Computed values

Compound	System	Method	Remark	Result
silanol-terminated SiO2 (α-cristobalite, (101) face) with 4.9 single ≡Si–OH sites per nm²	C atom (in C5O5W; bonded to O and W; C-O 1.14 Å, C-W 2.05 Å; one of 4 alike) of the adsorbed product of the step W(CO)6 → W(CO)5* + CO, 0.61 nm⁻² coverage	HSE06 ΔSCF on r2SCAN+rVV10 geometries	its lab check passed, but had no case like this; the product may have lower forms	C 1s binding energy (referenced to the vacuum level of the adsorbate-free surface, calibrated to one measured line) 292.76 eV
SiH3N(CH3)2 on Si-terminated NbSi2(10-12) with 5.2 I atoms per nm² preadsorbed	surface cell area 1.53 nm²	r2SCAN+rVV10//rev-vdW-DF2	the same calculation in rev-vdW-DF2 missed its lab check on clean surfaces; an adsorbed state may be short-lived	adsorption energy E_ads (negative = bound) -0.82 eV